Within HSE06 on r2SCAN geometries, an O atom (bonded to 2 In and 1 Zn; 3.89 Å from the defect) at interstitial H (charge +1; as a hydroxyl; nearest metals Zn at 2.2 Å, Ga at 2.4 Å, Zn at 2.6 Å, Zn at 2.7 Å and In at 2.7 Å) in a-InGaZnO4 (cooling rate 270 K/ps) (remark: such values missed their lab check; a learned potential made the glass) is found to have a ¹⁷O quadrupolar coupling constant C_Q of 4.93 MHz.